optB88-vdW//rev-vdW-DF2 predicts that the dissociation of adsorbed Rh(CH₂CHCHCH₂) into adsorbed Rh(CH₂CHCHCH) and H on Rh(100) (remark: the same calculation in rev-vdW-DF2 missed its lab check) has an activation barrier from the adsorbed reactant of 0.55 eV.